{"formula": "ScPdCuGe₂", "sg": "I-4m2", "case": "(001) in-plane biaxial strain of -2.4%", "xc": "WC", "V/N [Å3/atom]": 16}
{"formula": "RbGeSbBr₆", "sg": "P312", "case": "ε_[0001] = +2%, uniaxial", "xc": "optB88-vdW", "remark": "doubtful: it relaxed to a cell whose proportions differ from the given one's by over 8%", "V/N [Å3/atom]": 38}